First-principles data

Compound & Space group & Case & Theory & Valence band maximum below the vacuum level [eV] \\
\hline
InGaS2Se & Cmc21 & sheet, 2 layers & r2SCAN+D3(BJ)-ATM & 6.73 \\
(001) Cl$_4$Gd$_2$S surface & C2/c, No. 15 & d$_{slab}$ = 10.3 Å & HISS & 8.78 \\